Q: What does LC-ωPBE-D3(BJ)/SMD//B3LYP-D4 give for Ge-Ge bond cleavage by H₃PO₄ in the germanium cluster model GeH₂(GeH₃)-GeH₃ in water (extra explicit H2O: 3, etchant: 1 mol/L, pathway: direct, no adduct) (remark: this method missed its lab check; in ωB97M-V/SMD it lies below a neighboring minimum, so is no barrier from that side)?
A: The Gibbs free energy of the second transition state (H transfer) relative to the separated reactants at 25 °C is 161.8 kJ/mol.

Task: estimate the LC-ωPBE-D3(BJ)/SMD//B3LYP-D4 result for the B-O bond-breaking reaction of water with the borosilicate glass model B(OH)₂-OSi(OH)₃ in aqueous solution (aided by H₂SO₄) (3 extra explicit H2O, [preassociated etchant] = 1 M, associative mechanism) (remark: this method missed its lab check; in ωB97M-V/SMD it lies below a neighboring minimum, so is no barrier from that side).
Answer: TS2 free energy vs. free reactants (2 H transfers, 25 °C) 40.7 kJ/mol

Q: What does LC-ωPBE-D3(BJ)/SMD//B3LYP-D4 give for the aqueous hydrolysis of the Si-O bond of Si(NHSiH₃)₂(OH)-OSiH₃ (SiON cluster model) assisted by H₃PO₄ (microsolvated by 3 extra waters, 1 mol/L etchant, associative route) (remark: this method missed its lab check; in ωB97M-V/SMD it lies below a neighboring minimum, so is no barrier from that side)?
A: The Gibbs free energy of the second transition state (H transfer) relative to the separated reactants at 25 °C is 28.7 kJ/mol and the Gibbs free energy of TS3 (H transfer) relative to the separated reactants at 25 °C is 48.1 kJ/mol.

Task: estimate the DLPNO-CCSD(T)/CBS//B3LYP-D4 plus ωB97M-V/SMD solvation result for the SiH₂(SiH₃)–Br + HF reaction in water (Si–Br cleavage, cluster model of Si following a halogen etch) (microsolvated by 3 extra waters, 1 mol/L etchant, associative route) (remark: this method missed its lab check; no saddle was found, so a constrained structure stands in for it).
Answer: ΔG of TS2 vs. separated reactants (Si–Br cleavage, 25 °C) 39.1 kJ/mol

Q: What does PBE0-D3(BJ)/SMD//B3LYP-D4 give for the aqueous cleavage of the Si-Si bond of SiH3-SiH3 (a cluster model of silicon) by F⁻ (microsolvated by 3 extra waters, 1 mol/L etchant, associative route) (remark: this method missed its lab check; no saddle was found, so a constrained structure stands in for it; in ωB97M-V/SMD it lies below a neighboring minimum, so is no barrier from that side)?
A: The ΔG(TS2, Si–Si cleavage) vs. separated reactants at 25 °C is 90.0 kJ/mol.

Q: What does ωB97M-V/C-PCM//B3LYP-D4 give for aqueous Si-Sn scission with HF as the etching species (SiH₃-SnH₃ cluster for SiGeSn) (microsolvated by 3 extra waters, 1 mol/L etchant, associative route) (remark: this method missed its lab check; no saddle was found, so a constrained structure stands in for it)?
A: The ΔG of TS2 vs. separated reactants (Si–Sn cleavage, 25 °C) is 89.5 kJ/mol.

Task: estimate the ωB97M-V/SMD//B3LYP-D4 result for Ge–O bond scission by HF in water for GeH(GeH₃)₂–OH (a cluster model of Ge) (microsolvated by 3 extra waters, 1 mol/L etchant, associative route) (remark: this method missed its lab check; no saddle was found, so a constrained structure stands in for it; in ωB97M-V/SMD it lies below a neighboring minimum, so is no barrier from that side).
Answer: ΔG of TS2 vs. separated reactants (Ge–O cleavage, 25 °C) 9.3 kJ/mol

Q: What does LC-ωPBE-D3(BJ)/SMD//B3LYP-D4 give for the aqueous cleavage of the Si-O bond of Si(OSiH3)(CH3)2-OSiH3 (a cluster model of a low-k organosilicate) by water (3 further explicit waters, in pure water, associative path) (remark: this method missed its lab check; in ωB97M-V/SMD it lies below a neighboring minimum, so is no barrier from that side)?
A: The Gibbs free energy of the second transition state (H transfer) relative to the separated reactants at 25 °C is 114.6 kJ/mol and the ΔG(separated reactants → TS3, 25 °C) for Si–O cleavage coupled with 2 H transfers is 125.2 kJ/mol.

Q: What does ωB97M-V/SMD//B3LYP-D4 give for the aqueous reaction NbO(OH)₂-NHNbO(OH)₂ + F⁻ (Nb–N cleavage, cluster model of an oxidized Nb nitride surface) (with 3 extra explicit water molecules and 1 M etchant, route where the new group first attaches to the metal) (remark: this method missed its lab check; the vibrations don't confirm a saddle; includes the metal's uptake of water; the metal may hold too few waters; forms with a further bridge, which can be much lower, were left out)?
A: The ΔG of TS2 vs. separated reactants (Nb–N cleavage, 25 °C) is -43.1 kJ/mol.

Task: estimate the LC-ωPBE-D3(BJ)/SMD//B3LYP-D4 result for HF attack in water that cleaves the Si–N bond at the SiF-NH corner of a Si₄(NH)₆ cage (a model of silicon nitride with the other corners H-capped) (microsolvated by 3 extra waters, 1 mol/L etchant, associative route) (remark: this method missed its lab check; in ωB97M-V/SMD it lies below a neighboring minimum, so is no barrier from that side).
Answer: ΔG of TS2 vs. separated reactants (Si–N cleavage, 25 °C) -51.7 kJ/mol

Q: What does ωB97M-V/SMD//B3LYP-D4 give for H₂O₂-mediated Ta–O bond scission in the Ta₂O₅ model cluster TaO(OH)₂-OTaO(OH)₂ in water without cleavage of the etchant's O–O bond (with 3 extra explicit water molecules and 1 M etchant, route where the new group first attaches to the metal) (remark: this method missed its lab check; in ωB97M-V/SMD it lies below a neighboring minimum, so is no barrier from that side; includes the metal's uptake of water; the metal may hold too few waters; forms with a further bridge, which can be much lower, were left out)?
A: The Gibbs free energy of the second transition state (H transfer) relative to the separated reactants at 25 °C is -59.1 kJ/mol.

Task: estimate the DLPNO-CCSD(T)/CBS//B3LYP-D4 plus ωB97M-V/SMD solvation result for F⁻-mediated splitting of SiH(OH)₂-GeH₃ (SiGe model cluster) at its Si–Ge bond under aqueous conditions (microsolvated by 3 extra waters, 1 mol/L etchant, associative route) (remark: this method missed its lab check; in ωB97M-V/SMD it lies below a neighboring minimum, so is no barrier from that side).
Answer: ΔG of TS2 vs. separated reactants (Si–Ge cleavage, 25 °C) 26.4 kJ/mol

Task: estimate the ωB97M-V/SMD//B3LYP-D4 result for the aqueous cleavage of the Si-N bond of SiCl(OH)2-NHSiH3 (a cluster model of nitride with leftover Cl) by HF (3 further explicit waters, etchant at 1 mol/L, associative path) (remark: this method missed its lab check; in ωB97M-V/SMD it lies below a neighboring minimum, so is no barrier from that side).
Answer: Gibbs free energy of the second transition state (H transfer) relative to the separated reactants at 25 °C 9.4 kJ/mol

Q: What does ωB97M-V/SMD//B3LYP-D4 give for Ge-H bond oxidation by aqueous HO₂⁻ (SiGe cluster model Ge(SiH₃)₂F-H) (3 additional explicit water molecules, 1 M etchant, stepwise oxidation) (remark: this method missed its lab check; probably too high, as this functional overestimates saddles with a long O-O bond)?
A: The Gibbs energy of the second transition state relative to the separated reactants (Ge-O forms, H-O forms, Ge-H breaks, O-O breaks and H transfer, 25 °C) is 98.3 kJ/mol.

Q: What does r2SCAN-D4/SMD//B3LYP-D4 give for the aqueous cleavage of the Si-Si bond of SiH3-SiH3 (a cluster model of silicon) by F⁻ with NH4⁺ (3 further explicit waters, etchant at 1 mol/L, its parts already together, associative path) (remark: this method missed its lab check; no saddle was found, so a constrained structure stands in for it)?
A: The ΔG(TS2, Si–Si cleavage) vs. separated reactants at 25 °C is 94.3 kJ/mol and the free energy of the Si–O bond-forming transition state TS3 relative to the isolated reactants at 25 °C is 101.3 kJ/mol.

Q: What does DLPNO-CCSD(T)/CBS//B3LYP-D4 plus ωB97M-V/SMD solvation give for Si–O bond cleavage in SiH₂(OH)–OSiH₃ (hydrogen silsesquioxane cluster model) by HF with H₃O⁺ in aqueous solution (3 extra explicit H2O, [preassociated etchant] = 1 M, associative mechanism) (remark: this method missed its lab check; in ωB97M-V/SMD it lies below a neighboring minimum, so is no barrier from that side)?
A: The Gibbs free energy of the second transition state (H transfer) relative to the separated reactants at 25 °C is 44.9 kJ/mol, the Gibbs free energy of TS3 (H transfer) relative to the separated reactants at 25 °C is 48.4 kJ/mol and the TS4 Gibbs energy ΔG referenced to the separate reactants at 25 °C (Si–O bond rupture) is 23.5 kJ/mol.

Q: What does LC-ωPBE-D3(BJ)/SMD//B3LYP-D4 give for aqueous-phase Si–C scission by HF in the Si(CH₂SiH₃)₂(OH)-CH₂SiH₃ cluster model of SiC or SiCO (1 M etchant, +3 explicit H2O, dissociative route) (remark: this method missed its lab check; no saddle was found, so a constrained structure stands in for it; in ωB97M-V/SMD it lies below a neighboring minimum, so is no barrier from that side)?
A: The ΔG_TS2 relative to the free reactants (Si-C breaking with H transfer, T = 25 °C) is 144.4 kJ/mol.

Task: estimate the ωB97M-V/C-PCM//B3LYP-D4 result for Si–O bond cleavage in Si(OSiH₃)₃-OH (SiO₂ cluster model) by HF with acetic acid in aqueous solution (3 extra explicit H2O, [preassociated etchant] = 1 M, associative mechanism) (remark: this method missed its lab check; in ωB97M-V/SMD it lies below a neighboring minimum, so is no barrier from that side).
Answer: Gibbs free energy of the second transition state (H transfer) relative to the separated reactants at 25 °C 43.6 kJ/mol

Q: What does LC-ωPBE-D3(BJ)/SMD//B3LYP-D4 give for the aqueous cleavage of the Ge-O bond of GeH(GeH3)2-OH (a cluster model of germanium) by HF with H3O⁺ (3 extra explicit H2O, [preassociated etchant] = 1 M, associative mechanism) (remark: this method missed its lab check; no saddle was found, so a constrained structure stands in for it)?
A: The ΔG of TS2 vs. separated reactants (Ge–O cleavage, 25 °C) is 13.6 kJ/mol.

Task: estimate the r2SCAN-D4/SMD//B3LYP-D4 result for Si-O bond cleavage in Si(OH)₃-OH by HF in aqueous solution (no further explicit waters, etchant at 1 mol/L, associative path) (remark: this method missed its lab check; in ωB97M-V/SMD it lies below a neighboring minimum, so is no barrier from that side).
Answer: ΔG of TS2 vs. separated reactants (Si–O cleavage, 25 °C) 0.1 kJ/mol

Q: What does ωB97M-V/SMD//B3LYP-D4 give for the aqueous cleavage of the Si-O bond of Si(OH)2-O in the ring Si(OH)2O(SiH2O) (a cluster model of strained SiO2) by water (helped by H3PO4) (microsolvated by 3 extra waters, 1 mol/L etchant, associative route) (remark: this method missed its lab check; in ωB97M-V/SMD it lies below a neighboring minimum, so is no barrier from that side)?
A: The Gibbs free energy ΔG at 25 °C of the second transition state, involving cleavage of the Si–O bond and 3 hydrogen transfers, referenced to infinitely separated reactants is 19.7 kJ/mol.

Task: estimate the PBE0-D3(BJ)/SMD//B3LYP-D4 result for the aqueous cleavage of the Si-O bond of Si(OSiH3)2F-OSiH3 (a cluster model of SiO2) by water (helped by NH3) (3 further explicit waters, etchant at 1 mol/L, associative path) (remark: this method missed its lab check; in ωB97M-V/SMD it lies below a neighboring minimum, so is no barrier from that side).
Answer: TS2 free energy vs. free reactants (2 H transfers, 25 °C) 47.8 kJ/mol and Gibbs energy of the third activated complex (breaking of the Si-O bond and transfer of H) minus that of the separated reactants at 25 °C 53.3 kJ/mol

Q: What does ωB97M-V/SMD//B3LYP-D4 give for the aqueous HF + H₃PO₄ etch step that breaks the Si-O bond of the SiO₂ model cluster Si(OH)F₂-OSiH₃ (3 extra explicit H2O, [preassociated etchant] = 1 M, associative mechanism) (remark: this method missed its lab check; in ωB97M-V/SMD it lies below a neighboring minimum, so is no barrier from that side)?
A: The Gibbs free energy of the second transition state (H transfer) relative to the separated reactants at 25 °C is 41.6 kJ/mol and the ΔG(TS3, Si–O cleavage) vs. separated reactants at 25 °C is 34.7 kJ/mol.

Q: What does PBE0-D3(BJ)/SMD//B3LYP-D4 give for the aqueous cleavage of the Si-O bond of Si(OSi(OH)3)F2-OSi(OH)3 (a cluster model of SiO2) by water (3 additional explicit water molecules, pure water, associative mechanism) (remark: this method missed its lab check; in ωB97M-V/SMD it lies below a neighboring minimum, so is no barrier from that side)?
A: The Gibbs free energy of the second transition state (H transfer) relative to the separated reactants at 25 °C is 20.9 kJ/mol.